{"formula": "bare (001) surface of monoclinic HfO2", "case": "surface Hf atom (bonded to 6 O, and to O of the adsorbate; 1.2 Å below the adsorbate-free surface's top heavy atom) beside intact adsorbed CO2, coverage 0.95 per nm²", "xc": "HSE06 ΔSCF on r2SCAN+rVV10 geometries", "remark": "its lab check passed, but had no case like this; the surface is metastable, as it has a lower form; less sure for a transition metal in a compound", "Hf 4f7/2 binding energy shift relative to the substrate peak [eV]": 0.33}